Computed values

With DFT (PBE), we obtain for Ni3Ru3P4 [#25] (+1.6% strain applied along the [001] axis) a distance from phosphorus to the furthest atom in its first coordination sphere of 2.674 Å and an average strain perpendicular to the loading direction of -0.966 %.

With DFT (PBEsol), we obtain for Al3NP2 [C222] (-1% uniaxial strain along [100]) a distance from phosphorus to the furthest atom in its first coordination sphere of 2.358 Å and an average strain perpendicular to the loading direction of 0.341 %.

With DFT (PBEsol), we obtain for AgCdPO4 [#63] (biaxially strained by -1.5% in the (001) plane) a distance from phosphorus to the furthest atom in its first coordination sphere of 1.574 Å and a strain along the (001) plane normal of 1.677 %.

With DFT (PBE), we obtain for GaAl3P2As2 [Pm] (+2% biaxial strain in the (001) plane) a distance from phosphorus to the furthest atom in its first coordination sphere of 2.450 Å and a strain along the (001) plane normal of -1.031 %.

Calculations on Al3P2As [Imm2] (+0.8% biaxial strain in the (001) plane) with DFT-LDA yield a distance from phosphorus to the furthest atom in its first coordination sphere of 2.373 Å and a strain along the (001) plane normal of -0.838 %.

With DFT (PBE), we obtain for Ga4PAs3 [#38] (+1.2% strain applied along the [100] axis) a distance from phosphorus to the furthest atom in its first coordination sphere of 2.443 Å and an average strain perpendicular to the loading direction of -0.258 %.

With DFT (PBE), we obtain for ZnMnPI [#8] (biaxially strained by +2.25% in the (010) plane) a distance from phosphorus to the furthest atom in its first coordination sphere of 2.424 Å and a strain along the (010) plane normal of -1.262 %.

Calculations on GaB3N3P [Pmm2] (at 2 GPa) with rev-vdW-DF2 yield a distance from phosphorus to the furthest atom in its first coordination sphere of 1.879 Å and a relative volume change of -5.456 %.

With DFT (PBEsol), we obtain for Ga2PAs [#8] (-1.5% strain applied along the [100] axis) a distance from phosphorus to the furthest atom in its first coordination sphere of 2.378 Å and an average strain perpendicular to the loading direction of 0.372 %.

Calculations on AlIn4P5 [#44] (at a pressure of 2 GPa) with DFT (PBE) yield a distance from phosphorus to the furthest atom in its first coordination sphere of 2.559 Å and a relative volume change of -2.854 %.

Calculations on Ga3PAs2 [Pmm2] (+1% biaxial strain in the (100) plane) with DFT (PBEsol) yield a distance from phosphorus to the furthest atom in its first coordination sphere of 2.388 Å and a strain along the (100) plane normal of -0.482 %.

With DFT (PBE), we obtain for orthorhombic tungsten diphosphide (-2% strain applied along the [010] axis) a distance from phosphorus to the furthest atom in its first coordination sphere of 2.160 Å and an average strain perpendicular to the loading direction of 0.501 %.

Calculations on NbPS [#71] (+1% strain applied along the [100] axis) with DFT (PBEsol) yield a distance from phosphorus to the furthest atom in its first coordination sphere of 2.573 Å and an average strain perpendicular to the loading direction of -0.247 %.

Calculations on InSbPAs [#25] (biaxially strained by +0.75% in the (010) plane) with DFT (PBEsol) yield a distance from phosphorus to the furthest atom in its first coordination sphere of 3.054 Å and a strain along the (010) plane normal of -0.350 %.

With DFT (PBE), we obtain for AlGa3P3As [#8] (biaxially strained by +3% in the (001) plane) a distance from phosphorus to the furthest atom in its first coordination sphere of 2.442 Å and a strain along the (001) plane normal of -2.011 %.

With DFT (PBEsol), we obtain for NbTaAsP [#44] a distance from phosphorus to the furthest atom in its first coordination sphere of 2.547 Å.

Calculations on AlBiPAs [#25] with DFT (PBEsol) yield a distance from phosphorus to the furthest atom in its first coordination sphere of 2.371 Å.

Calculations on GaIn3P3Sb [#6] (-1% strain applied along the [010] axis) with DFT (PBEsol) yield a distance from phosphorus to the furthest atom in its first coordination sphere of 2.648 Å and an average strain perpendicular to the loading direction of 0.263 %.

Calculations on AlGa2InP4 [#8] (biaxially strained by -1% in the (010) plane) with DFT (PBE) yield a distance from phosphorus to the furthest atom in its first coordination sphere of 2.547 Å and a strain along the (010) plane normal of 0.600 %.

Calculations on In3NPAs [#8] (+1.6% strain applied along the [001] axis) with DFT (PBE) yield a distance from phosphorus to the furthest atom in its first coordination sphere of 2.588 Å and an average strain perpendicular to the loading direction of -0.570 %.

Calculations on In2TeP [#74] (at a pressure of 2 GPa) with r2SCAN+D3(BJ) yield a distance from phosphorus to the furthest atom in its first coordination sphere of 2.679 Å and a relative volume change of -5.675 %.

With DFT (PBE), we obtain for lithiophilite (lithium manganese phosphate) (biaxially strained by -2.4% in the (001) plane) a distance from phosphorus to the furthest atom in its first coordination sphere of 1.570 Å and a strain along the (001) plane normal of 1.510 %.

Calculations on GaIn3P4 [#8] (biaxially strained by +1.5% in the (001) plane) with DFT (PBE) yield a distance from phosphorus to the furthest atom in its first coordination sphere of 2.612 Å and a strain along the (001) plane normal of -1.166 %.

Calculations on FeMoP [#62] (+0.5% strain applied along the [001] axis) with DFT (PBEsol) yield a distance from phosphorus to the furthest atom in its first coordination sphere of 2.571 Å and an average strain perpendicular to the loading direction of -0.137 %.